Relaxed structures from a DFT study of these cases:
- a regular C-C bond with added H and OH near the interface of SiO2 on the polar faces of 4H-SiC (model 4)
- a regular C-C bond near the interface of SiO2 on the polar faces of 4H-SiC (model 4)

They can include metastable forms and reference structures, such as a clean host or a free molecule. Learned potentials proposed many of the starting structures, and made any amorphous part.

A periodic cell (C92H10O63Si118, charge +1, net moment 1 μB), relaxed in r2SCAN:
283
Lattice="11.0972 0 0 -0.4268 11.089 0 -0.2095 -0.4619 25.8273" pbc="T T T"
C 8.887 4.121 0.639
C 10.216 9.214 0.553
C 1.647 0.393 0.707
C 9.74 1.123 0.715
C 6.715 1.917 0.685
C 0.764 3.328 0.708
C 7.177 9.964 0.678
C 4.182 10.666 0.738
C 3.771 2.575 0.826
C 5.924 4.715 0.807
C 2.949 5.533 0.776
C -0.041 6.278 0.758
C 8.049 7.031 0.785
C 5.072 7.736 0.821
C 2.184 8.56 0.762
Si 6.317 0.151 1.25
Si 0.354 1.607 1.34
Si 8.454 2.372 1.292
Si 10.596 4.569 1.336
Si 1.683 6.787 1.301
Si 9.772 7.519 1.304
Si 0.807 9.747 1.307
Si 8.921 10.459 1.251
Si 3.351 0.842 1.371
Si 2.481 3.817 1.351
Si 7.63 5.304 1.367
Si 4.647 6.006 1.358
Si 6.773 8.238 1.374
Si 5.447 3.057 1.512
Si 3.844 8.971 1.509
C 6.353 0.129 3.192
C 0.368 1.599 3.232
C 8.475 2.35 3.208
C 10.608 4.558 3.233
C 1.667 6.791 3.219
C 9.769 7.524 3.214
C 0.8 9.726 3.214
C 8.915 10.461 3.178
C 3.359 0.848 3.264
C 5.481 3.061 3.347
C 2.495 3.813 3.254
C 7.629 5.294 3.259
C 4.66 6.019 3.262
C 6.779 8.257 3.261
C 3.813 8.987 3.345
Si 9.755 1.104 3.832
Si -0.048 6.291 3.841
Si 10.188 9.239 3.842
Si 7.205 9.986 3.838
Si 1.647 0.364 3.862
Si 6.783 1.833 3.878
Si 3.764 2.574 3.906
Si 0.788 3.325 3.864
Si 8.908 4.062 3.865
Si 5.929 4.8 3.905
Si 2.937 5.543 3.86
Si 8.066 7.025 3.864
Si 5.089 7.744 3.908
Si 2.08 8.499 3.878
Si 4.233 10.728 3.889
C 9.757 1.104 5.736
C -0.052 6.284 5.74
C 10.188 9.243 5.739
C 7.203 9.985 5.742
C 1.652 0.367 5.757
C 6.784 1.838 5.772
C 3.781 2.579 5.785
C 0.793 3.32 5.756
C 8.911 4.057 5.757
C 5.93 4.801 5.784
C 2.935 5.542 5.754
C 8.061 7.021 5.756
C 5.077 7.757 5.786
C 2.077 8.502 5.766
C 4.227 10.726 5.777
Si 8.061 0.609 6.39
Si 5.074 1.353 6.41
Si 2.074 2.096 6.395
Si 10.186 2.824 6.386
Si 7.211 3.565 6.399
Si 4.215 4.308 6.39
Si 1.225 5.047 6.372
Si 9.339 5.785 6.376
Si 6.354 6.528 6.399
Si 3.362 7.265 6.389
Si 0.368 8.009 6.379
Si 8.48 8.752 6.372
Si 5.503 9.49 6.401
Si 2.513 10.229 6.389
Si 10.612 10.967 6.373
C -0.053 -0.115 8.272
C 8.06 0.608 8.289
C 5.078 1.35 8.314
C 2.083 2.105 8.294
C 10.187 2.822 8.297
C 7.213 3.567 8.3
C 4.222 4.303 8.28
C 1.226 5.044 8.266
C 9.334 5.784 8.275
C 6.343 6.532 8.286
C 3.361 7.26 8.286
C 0.367 8.009 8.28
C 8.476 8.753 8.271
C 5.498 9.492 8.311
C 2.514 10.229 8.288
Si 1.658 0.379 8.889
Si 9.757 1.094 8.921
Si 6.793 1.84 8.922
Si 3.8 2.586 8.914
Si 0.793 3.332 8.909
Si 8.92 4.064 8.921
Si 5.928 4.804 8.895
Si 2.936 5.524 8.885
Si -0.053 6.272 8.882
Si 8.048 7.024 8.88
Si 5.063 7.765 8.917
Si 2.084 8.497 8.892
Si 10.181 9.254 8.882
Si 7.209 9.982 8.928
Si 4.213 10.716 8.942
C 1.661 0.389 10.768
C 9.751 1.087 10.832
C 6.805 1.839 10.814
C 3.821 2.585 10.823
C 0.789 3.333 10.818
C 8.926 4.07 10.835
C 5.93 4.809 10.775
C 2.937 5.503 10.77
C -0.048 6.271 10.765
C 8.044 7.03 10.753
C 5.055 7.767 10.82
C 2.084 8.491 10.778
C 10.183 9.258 10.765
C 7.204 9.986 10.839
C 4.205 10.714 10.871
Si 9.764 7.519 11.325
Si 0.804 9.744 11.348
Si 3.35 0.884 11.441
Si 0.358 1.596 11.403
Si 5.553 3.087 11.421
Si 2.512 3.775 11.414
Si 7.629 5.313 11.404
Si 4.632 6.025 11.394
Si 1.668 6.746 11.364
Si 6.776 8.258 11.428
Si 6.355 0.132 11.48
Si 8.503 2.345 11.473
Si 10.623 4.585 11.483
Si 3.759 8.979 11.488
Si 8.911 10.445 11.504
C 9.765 7.515 13.144
C 1.706 6.678 13.216
C 0.816 9.749 13.19
C 0.331 1.583 13.271
C 5.719 3.133 13.298
C 7.626 5.343 13.292
C 4.609 6.015 13.273
C 6.778 8.251 13.325
C 6.344 0.152 13.39
C 3.271 0.981 13.399
C 8.541 2.36 13.398
C 2.499 3.635 13.351
C 10.621 4.621 13.516
C 3.732 8.989 13.474
C 8.91 10.408 13.549
H 4.69 2.823 13.604
Si 8.127 7.05 13.829
Si 1.568 0.328 13.874
C 3.221 2.414 13.879
Si 5.925 4.854 13.886
Si 2.937 5.45 13.892
Si 5.087 7.713 13.935
Si 1.9 8.415 13.946
Si 9.774 1.094 13.99
Si 6.864 1.866 14.004
Si 0.742 3.274 13.955
Si 8.861 4.133 14.018
Si 0.002 6.482 13.951
Si 10.335 9.088 13.95
Si 4.185 10.771 14.005
Si 7.123 9.942 14.067
C 0.375 8.011 15.17
O 3.424 2.489 15.383
O 8.444 6.997 15.447
O 1.398 0.361 15.525
O 5.643 4.888 15.52
O 2.822 5.382 15.527
O 5.363 7.491 15.549
O 10 1.236 15.637
O 6.965 1.922 15.642
O 0.927 2.954 15.622
O 8.592 4.356 15.642
O 4.241 10.699 15.643
H 4.179 3.058 15.666
O 6.745 9.857 15.692
H 2.549 2.837 15.771
Si 0.405 1.472 16.201
H 0.375 8.063 16.251
Si 8.461 5.753 16.494
Si 5.608 6.203 16.515
Si 5.444 10.215 16.633
Si 2.891 5.516 17.142
Si 6.734 1.85 17.237
O 7.041 6.015 17.293
O 9.789 5.728 17.399
O 5.473 2.841 17.512
O 1.436 6.105 17.535
O 4.303 6.269 17.485
O 6.274 0.357 17.588
O 0.549 1.441 17.777
O 4.852 9.191 17.759
O 3.199 4.09 17.86
O 7.998 2.078 18.229
Si -0.034 6.209 18.253
O -0.368 7.762 18.578
Si 4.469 3.415 18.651
O 10.483 10.376 19.151
Si 0.226 0.863 19.258
Si 4.578 9.603 19.323
O 3.943 -0.271 19.475
O 3.737 2.273 19.47
O 5.417 4.293 19.639
O 0.047 5.229 19.555
Si -0.025 8.947 19.629
O 1.579 9.003 19.744
O 10.107 1.778 19.823
Si 8.489 1.984 19.796
O 5.972 9.957 19.995
O 1.585 0.931 20.13
Si 3.205 0.96 20.206
O 2.241 6.463 20.22
O 4.021 8.347 20.183
O 7.931 3.392 20.413
Si 2.519 8.015 20.621
O 7.922 0.765 20.71
Si 1.083 5.447 20.767
Si 6.44 3.893 20.859
O 8.279 9.3 20.942
O 10.583 8.476 21.098
Si 7.064 10.34 21.082
O 1.821 4.151 21.403
O 5.791 2.6 21.571
O 8.561 6.758 21.714
O 3.643 1.089 21.766
Si 9.154 8.261 21.805
O 6.522 5.153 21.861
O 0.393 6.17 22.038
O 2.136 8.211 22.196
Si 4.576 2.166 22.524
O 6.546 10.073 22.596
Si 7.479 6.111 22.743
Si 2.453 4.374 22.905
O 3.8 3.52 22.954
Si 1.389 7.024 23.034
O 2.618 5.957 23.296
O 6.628 7.381 23.371
O 9.185 8.557 23.41
Si 6.242 8.949 23.732
O 5.214 1.541 23.881
O 8.229 5.174 23.875
O 4.635 9.036 23.942
O 7.658 2.549 24.041
O 2.969 -0.34 24.138
O 0.991 1.435 24.104
O 10.126 3.266 24.086
O 1.48 3.929 24.088
O -0.02 10.061 24.07
O 0.331 7.468 24.175
Si 10.375 8.682 24.517
Si 8.654 3.735 24.571
Si 1.471 0.007 24.677
Si 0.474 2.849 24.689
Si 6.279 2.277 24.86
Si 3.465 9.63 24.873
O 7.037 9.469 25.048
O 5.747 3.837 25.215
O 2.453 8.331 25.198
H 9.539 0.672 25.442
H 2.776 5.082 25.513
H -0.253 5.799 25.491
H 7.801 6.569 25.521
H 3.627 2.125 25.56
H 4.802 7.28 25.556

A periodic cell (C92H10O63Si118, charge +1, net moment 1 μB), relaxed in r2SCAN:
283
Lattice="11.0972 0 0 -0.4268 11.089 0 -0.2095 -0.4619 25.8273" pbc="T T T"
C 8.888 4.121 0.641
C 10.216 9.215 0.551
C 1.648 0.394 0.707
C 9.742 1.124 0.715
C 6.716 1.918 0.688
C 0.765 3.329 0.71
C 7.177 9.966 0.67
C 4.182 10.666 0.738
C 3.772 2.575 0.828
C 5.925 4.717 0.809
C 2.95 5.534 0.777
C -0.039 6.279 0.758
C 8.05 7.032 0.785
C 5.072 7.737 0.821
C 2.184 8.561 0.763
Si 6.317 0.152 1.25
Si 8.922 10.46 1.248
Si 0.355 1.608 1.341
Si 8.455 2.373 1.294
Si 10.597 4.57 1.337
Si 1.684 6.788 1.302
Si 9.774 7.52 1.303
Si 0.807 9.748 1.307
Si 3.352 0.842 1.372
Si 2.482 3.818 1.353
Si 7.631 5.305 1.368
Si 4.648 6.007 1.359
Si 6.773 8.24 1.37
Si 5.448 3.058 1.514
Si 3.844 8.972 1.51
C 6.354 0.129 3.192
C 0.37 1.599 3.233
C 8.476 2.351 3.21
C 10.609 4.558 3.234
C 1.668 6.791 3.22
C 9.771 7.525 3.214
C 0.801 9.727 3.214
C 8.916 10.462 3.176
C 3.36 0.848 3.265
C 5.482 3.061 3.349
C 2.496 3.814 3.255
C 7.63 5.295 3.26
C 4.661 6.019 3.264
C 6.781 8.258 3.259
C 3.814 8.988 3.346
Si 9.756 1.105 3.832
Si -0.047 6.292 3.842
Si 10.189 9.24 3.841
Si 7.207 9.986 3.837
Si 1.649 0.364 3.863
Si 6.785 1.834 3.879
Si 3.765 2.575 3.908
Si 0.789 3.325 3.866
Si 8.91 4.063 3.866
Si 5.93 4.8 3.906
Si 2.938 5.543 3.862
Si 8.068 7.026 3.864
Si 5.09 7.745 3.908
Si 2.082 8.499 3.879
Si 4.234 10.728 3.89
C 9.759 1.104 5.736
C -0.05 6.284 5.742
C 10.19 9.243 5.739
C 7.205 9.984 5.741
C 1.654 0.367 5.758
C 6.785 1.838 5.772
C 3.782 2.579 5.787
C 0.794 3.32 5.758
C 8.913 4.057 5.758
C 5.931 4.802 5.785
C 2.936 5.542 5.756
C 8.062 7.021 5.756
C 5.078 7.757 5.786
C 2.079 8.502 5.767
C 4.228 10.726 5.777
Si 8.063 0.608 6.389
Si 5.076 1.354 6.41
Si 2.075 2.096 6.397
Si 10.188 2.824 6.388
Si 7.213 3.566 6.398
Si 4.216 4.308 6.391
Si 1.226 5.047 6.374
Si 9.341 5.785 6.377
Si 6.355 6.529 6.399
Si 3.363 7.264 6.392
Si 0.37 8.009 6.38
Si 8.483 8.752 6.372
Si 5.504 9.489 6.4
Si 2.514 10.228 6.39
Si 10.614 10.967 6.373
C -0.052 -0.116 8.271
C 8.063 0.607 8.287
C 5.079 1.349 8.316
C 2.085 2.104 8.296
C 10.19 2.821 8.3
C 7.216 3.567 8.298
C 4.224 4.303 8.281
C 1.228 5.044 8.269
C 9.337 5.784 8.276
C 6.344 6.533 8.286
C 3.362 7.259 8.29
C 0.37 8.009 8.282
C 8.479 8.753 8.271
C 5.5 9.49 8.31
C 2.515 10.228 8.29
Si 1.658 0.378 8.889
Si 9.759 1.093 8.922
Si 6.797 1.84 8.918
Si 3.801 2.587 8.915
Si 0.796 3.332 8.915
Si 8.923 4.063 8.922
Si 5.93 4.805 8.894
Si 2.937 5.521 8.891
Si -0.051 6.272 8.884
Si 8.05 7.023 8.88
Si 5.064 7.764 8.918
Si 2.086 8.497 8.898
Si 10.183 9.253 8.884
Si 7.212 9.981 8.925
Si 4.215 10.714 8.939
C 1.66 0.388 10.768
C 9.753 1.084 10.832
C 6.811 1.839 10.808
C 3.824 2.585 10.824
C 0.793 3.332 10.825
C 8.928 4.069 10.835
C 5.932 4.811 10.773
C 2.938 5.499 10.778
C -0.045 6.272 10.766
C 8.046 7.029 10.752
C 5.055 7.765 10.824
C 2.086 8.49 10.788
C 10.185 9.258 10.767
C 7.206 9.983 10.835
C 4.208 10.712 10.869
Si 9.766 7.518 11.325
Si 3.35 0.882 11.428
Si 0.358 1.596 11.41
Si 5.56 3.087 11.413
Si 2.515 3.77 11.433
Si 7.631 5.312 11.404
Si 4.633 6.022 11.397
Si 1.67 6.744 11.373
Si 6.777 8.255 11.426
Si 0.804 9.745 11.356
Si 6.36 0.134 11.468
Si 8.509 2.343 11.475
Si 10.625 4.587 11.488
Si 3.763 8.977 11.491
Si 8.91 10.442 11.503
C 9.765 7.514 13.144
C 1.71 6.674 13.226
C 0.814 9.753 13.203
C 0.328 1.584 13.274
C 5.725 3.132 13.284
C 7.627 5.342 13.292
C 4.608 6.01 13.275
C 6.776 8.248 13.323
C 6.347 0.157 13.374
C 3.27 0.971 13.378
C 8.549 2.356 13.405
C 2.501 3.617 13.39
C 10.62 4.626 13.496
C 3.737 8.991 13.498
C 8.902 10.4 13.541
H 4.693 2.822 13.566
Si 8.128 7.048 13.83
Si 1.564 0.341 13.878
C 3.234 2.391 13.866
Si 5.926 4.849 13.882
Si 2.94 5.44 13.91
Si 0 6.478 13.948
Si 5.092 7.703 13.941
Si 9.779 1.077 14.001
Si 6.869 1.872 13.997
Si 0.727 3.278 13.99
Si 8.869 4.133 14.013
Si 1.894 8.412 13.959
Si 10.329 9.086 13.953
Si 4.191 10.778 13.968
Si 7.113 9.941 14.052
C 0.366 8.008 15.174
O 3.537 2.411 15.389
O 8.441 6.995 15.448
O 1.455 0.439 15.531
O 5.637 4.866 15.517
O 2.835 5.384 15.54
O 4.646 -0.212 15.633
O 10.008 1.139 15.646
O 6.945 1.932 15.64
O 0.742 3.014 15.628
O 8.593 4.353 15.637
O 5.374 7.472 15.55
H 3.835 1.511 15.693
H 4.218 3.072 15.665
O 6.675 9.869 15.668
Si 0.4 1.515 16.201
H 0.362 8.053 16.256
Si 8.461 5.746 16.491
Si 5.604 6.182 16.515
Si 5.411 10.276 16.625
Si 6.735 1.881 17.24
Si 2.885 5.506 17.154
O 7.04 5.995 17.29
O 9.785 5.723 17.399
O 5.442 2.839 17.507
O 1.432 6.114 17.534
O 4.305 6.26 17.487
O 6.282 0.383 17.598
O 4.775 9.247 17.715
O 0.544 1.446 17.78
O 3.183 4.111 17.923
O 7.992 2.119 18.231
Si -0.037 6.203 18.252
O -0.382 7.753 18.584
Si 4.46 3.423 18.671
O 10.481 10.374 19.147
Si 0.221 0.863 19.252
Si 4.557 9.606 19.305
O 3.936 -0.266 19.499
O 3.747 2.27 19.49
O 5.437 4.284 19.644
O 0.046 5.219 19.553
Si -0.032 8.944 19.626
O 1.573 8.996 19.731
O 10.097 1.767 19.828
Si 8.483 1.984 19.799
O 5.976 9.921 19.95
O 1.576 0.933 20.135
Si 3.193 0.967 20.226
O 2.24 6.453 20.216
O 4.012 8.337 20.152
O 7.937 3.383 20.442
Si 2.513 8.008 20.607
O 7.894 0.751 20.679
Si 1.082 5.44 20.764
Si 6.445 3.888 20.875
O 8.276 9.294 20.933
O 10.583 8.483 21.101
Si 7.05 10.323 21.055
O 1.821 4.147 21.408
O 5.786 2.598 21.584
O 8.562 6.758 21.718
O 3.627 1.096 21.786
Si 9.152 8.263 21.804
O 6.523 5.151 21.872
O 0.392 6.17 22.032
O 2.138 8.21 22.183
Si 4.569 2.169 22.538
O 6.522 10.059 22.567
Si 7.481 6.111 22.749
Si 2.45 4.378 22.909
O 3.797 3.526 22.967
Si 1.387 7.027 23.024
O 2.616 5.962 23.294
O 6.629 7.38 23.376
O 9.181 8.566 23.408
Si 6.237 8.95 23.724
O 5.211 1.541 23.891
O 8.234 5.175 23.88
O 4.631 9.032 23.943
O 7.657 2.55 24.042
O 2.968 -0.342 24.139
O 1.001 1.44 24.105
O 10.125 3.26 24.088
O 1.474 3.938 24.091
O -0.023 10.069 24.07
O 0.329 7.475 24.165
Si 10.374 8.687 24.513
Si 8.655 3.734 24.573
Si 1.473 0.01 24.677
Si 0.475 2.852 24.691
Si 6.28 2.278 24.864
Si 3.464 9.629 24.874
O 7.032 9.483 25.038
O 5.749 3.839 25.218
O 2.451 8.331 25.2
H 9.54 0.676 25.442
H 2.777 5.082 25.514
H -0.25 5.8 25.49
H 7.804 6.568 25.521
H 3.628 2.126 25.562
H 4.8 7.279 25.556

A periodic cell (C92H10O63Si118, charge -1, net moment 1 μB), relaxed in r2SCAN:
283
Lattice="11.0972 0 0 -0.4268 11.089 0 -0.2095 -0.4619 25.8273" pbc="T T T"
C 10.214 9.211 0.548
C 8.88 4.112 0.631
C 1.645 0.388 0.701
C 9.737 1.117 0.707
C 6.706 1.909 0.675
C 0.759 3.324 0.697
C -0.044 6.273 0.749
C 7.173 9.962 0.676
C 4.177 10.659 0.735
C 3.767 2.569 0.819
C 5.918 4.709 0.796
C 2.946 5.528 0.765
C 8.047 7.027 0.777
C 5.07 7.731 0.815
C 2.179 8.554 0.763
Si 8.919 10.454 1.248
Si 6.312 0.147 1.251
Si 0.351 1.603 1.334
Si 8.446 2.365 1.284
Si 2.478 3.812 1.343
Si 10.591 4.563 1.328
Si 1.679 6.781 1.296
Si 9.771 7.515 1.298
Si 0.804 9.743 1.305
Si 3.348 0.837 1.368
Si 7.626 5.298 1.358
Si 4.644 6 1.352
Si 6.771 8.233 1.369
Si 5.445 3.051 1.506
Si 3.841 8.965 1.507
C 6.353 0.126 3.187
C 0.369 1.595 3.222
C 8.474 2.345 3.198
C 2.496 3.809 3.243
C 10.608 4.553 3.222
C 7.629 5.29 3.248
C 1.668 6.785 3.21
C 9.771 7.52 3.205
C 0.802 9.723 3.207
C 8.917 10.458 3.171
C 3.361 0.843 3.256
C 5.482 3.057 3.338
C 4.662 6.014 3.253
C 6.782 8.253 3.252
C 3.816 8.983 3.339
Si 9.756 1.101 3.829
Si -0.047 6.287 3.837
Si 10.19 9.235 3.839
Si 7.208 9.983 3.837
Si 1.649 0.36 3.859
Si 6.785 1.83 3.877
Si 3.766 2.571 3.903
Si 0.79 3.321 3.86
Si 8.909 4.058 3.861
Si 5.931 4.795 3.901
Si 2.939 5.537 3.856
Si 8.069 7.021 3.861
Si 5.093 7.74 3.905
Si 2.083 8.494 3.875
Si 4.236 10.724 3.888
C 1.658 0.364 5.745
C 9.762 1.101 5.724
C 0.798 3.317 5.743
C 8.917 4.054 5.746
C 2.943 5.538 5.741
C -0.046 6.28 5.728
C 8.067 7.017 5.746
C 10.194 9.24 5.728
C 7.209 9.982 5.732
C 6.79 1.836 5.763
C 3.788 2.575 5.774
C 5.937 4.798 5.774
C 5.086 7.753 5.775
C 2.084 8.498 5.754
C 4.234 10.723 5.767
Si 8.067 0.607 6.391
Si 5.082 1.351 6.412
Si 2.082 2.094 6.392
Si 10.192 2.822 6.385
Si 7.218 3.562 6.401
Si 4.223 4.304 6.389
Si 1.232 5.045 6.368
Si 9.346 5.781 6.375
Si 6.361 6.523 6.399
Si 3.371 7.261 6.385
Si 0.375 8.006 6.375
Si 8.486 8.749 6.37
Si 5.511 9.486 6.401
Si 2.521 10.226 6.385
Si 10.618 10.965 6.369
C 1.238 5.044 8.249
C -0.045 -0.116 8.255
C 8.07 0.608 8.282
C 5.091 1.348 8.306
C 2.095 2.104 8.277
C 10.198 2.82 8.283
C 7.225 3.564 8.293
C 4.235 4.3 8.268
C 9.345 5.781 8.265
C 6.354 6.527 8.278
C 3.375 7.257 8.269
C 0.378 8.008 8.265
C 8.484 8.751 8.258
C 5.511 9.488 8.3
C 2.527 10.226 8.271
Si 1.67 0.378 8.88
Si 9.768 1.094 8.927
Si 6.804 1.84 8.935
Si 3.811 2.583 8.919
Si 0.806 3.332 8.908
Si 8.934 4.059 8.929
Si 5.938 4.798 8.904
Si 2.949 5.521 8.885
Si -0.04 6.27 8.88
Si 8.06 7.021 8.88
Si 5.075 7.761 8.918
Si 2.1 8.493 8.884
Si 10.19 9.253 8.877
Si 7.222 9.983 8.933
Si 4.227 10.713 8.943
C 1.677 0.386 10.735
C -0.03 6.27 10.749
C 8.059 7.027 10.742
C 10.193 9.258 10.743
C 9.767 1.088 10.82
C 6.821 1.843 10.819
C 3.835 2.582 10.806
C 0.805 3.337 10.79
C 8.943 4.067 10.828
C 5.944 4.802 10.775
C 2.956 5.501 10.753
C 5.072 7.764 10.81
C 2.105 8.485 10.753
C 7.223 9.989 10.832
C 4.226 10.712 10.853
Si 9.783 7.52 11.316
Si 0.82 9.739 11.32
Si 3.364 0.881 11.441
Si 0.381 1.6 11.396
Si 5.555 3.079 11.449
Si 2.526 3.771 11.426
Si 7.647 5.308 11.407
Si 4.647 6.021 11.399
Si 1.689 6.742 11.358
Si 6.793 8.261 11.425
Si 6.372 0.137 11.488
Si 8.528 2.342 11.5
Si 10.645 4.582 11.492
Si 3.776 8.981 11.483
Si 8.934 10.453 11.52
C 9.786 7.519 13.127
C 0.835 9.731 13.135
C 0.374 1.592 13.225
C 1.735 6.674 13.2
C 5.726 3.13 13.319
C 2.527 3.638 13.32
C 7.653 5.345 13.282
C 4.631 6.017 13.269
C 6.797 8.261 13.311
C 6.368 0.164 13.391
C 3.294 0.972 13.352
C 8.582 2.357 13.421
C 10.65 4.622 13.486
C 3.754 8.997 13.458
C 8.942 10.42 13.543
H 4.726 2.837 13.726
Si 1.584 0.321 13.836
Si 8.148 7.056 13.809
C 3.19 2.393 13.941
Si 5.951 4.855 13.889
Si 2.956 5.416 13.892
Si 0.026 6.477 13.927
Si 5.104 7.719 13.923
Si 1.913 8.417 13.917
Si 10.364 9.101 13.931
Si 6.899 1.884 14.03
Si 0.788 3.263 13.989
Si 8.903 4.136 14.02
Si 4.186 10.796 13.98
Si 9.874 1.108 14.07
Si 7.154 9.958 14.059
H 3.302 2.446 15.022
C 0.396 8.015 15.141
O 1.35 0.197 15.431
O 8.453 7.033 15.427
O 5.731 4.944 15.516
O 2.863 5.408 15.523
O 5.381 7.532 15.539
O 10.211 1.233 15.633
O 0.868 3.032 15.598
O 8.624 4.399 15.639
O 4.244 10.743 15.628
O 7.004 1.944 15.672
O 6.751 9.875 15.682
H 0.402 8.083 16.221
Si 0.771 1.52 16.355
Si 8.481 5.795 16.48
Si 5.641 6.243 16.504
Si 5.452 10.249 16.612
H 2.924 0.937 16.727
O 2.336 1.588 17.114
Si 2.92 5.53 17.131
Si 6.748 1.881 17.268
O 7.075 6.079 17.3
O 9.811 5.803 17.384
O 1.471 6.172 17.52
O 4.334 6.304 17.462
O 6.284 0.375 17.585
O 5.5 2.869 17.565
O 4.838 9.227 17.736
O 0.038 1.515 17.826
O 3.193 4.195 17.989
Si 0.002 6.262 18.221
O 7.982 2.086 18.315
O -0.333 7.81 18.59
Si 4.467 3.455 18.66
Si 0.123 0.929 19.288
Si 4.558 9.651 19.291
O 10.432 10.41 19.259
O 3.93 -0.219 19.428
O 0.064 5.276 19.53
O 3.803 2.351 19.585
O 5.427 4.345 19.658
Si -0.042 8.99 19.659
O 1.56 9.072 19.808
Si 8.459 2.004 19.881
O 5.959 9.961 19.98
O 1.553 1.007 20.069
O 10.055 1.779 20.069
Si 3.166 1.01 20.15
O 2.246 6.513 20.235
O 4.003 8.407 20.181
O 7.902 3.415 20.501
Si 2.513 8.065 20.634
Si 1.094 5.477 20.741
O 7.833 0.788 20.779
Si 6.4 3.917 20.885
O 8.25 9.31 20.966
O 10.563 8.462 21.118
Si 7.026 10.347 21.086
O 1.828 4.178 21.383
O 5.742 2.639 21.618
O 3.598 1.06 21.744
O 8.535 6.762 21.733
Si 9.131 8.267 21.811
O 6.475 5.17 21.91
O 0.4 6.173 22.033
O 2.144 8.226 22.224
Si 4.515 2.139 22.514
O 6.501 10.053 22.598
Si 7.463 6.106 22.762
Si 2.416 4.378 22.898
O 3.717 3.464 23.011
Si 1.388 7.026 23.028
O 2.615 5.956 23.306
O 6.626 7.371 23.419
O 9.168 8.561 23.422
Si 6.229 8.941 23.74
O 5.177 1.518 23.877
O 8.231 5.16 23.88
O 7.629 2.535 24.035
O 4.624 9.006 23.958
O 2.965 -0.355 24.135
O 1.026 1.446 24.101
O 10.091 3.199 24.086
O 1.394 3.976 24.062
O -0.034 10.073 24.071
O 0.325 7.474 24.17
Si 10.37 8.685 24.51
Si 8.634 3.711 24.563
Si 1.472 0.007 24.671
Si 0.458 2.845 24.677
Si 6.246 2.261 24.841
Si 3.457 9.618 24.873
O 7.024 9.491 25.048
O 5.728 3.827 25.206
O 2.444 8.324 25.202
H 9.534 0.665 25.434
H 2.773 5.077 25.501
H -0.254 5.796 25.482
H 7.802 6.567 25.514
H 3.622 2.118 25.552
H 4.798 7.275 25.551
